crystal  case  functional  remark  IR intensity per cell with the field normal to the surface [km/mol]
bare p(2x2) Si(100) slab with buckled Si–Si dimers  band of the rock of CH3 bonded to Si (the highest in wavenumber of 3 such; 3 modes per cell) at the reacting site after the step SiMe3Cl → SiMe3* + Cl*, in-plane cell area of 1.2 nm²  rev-vdW-DF2  not checked against measurements; the product may have lower forms  57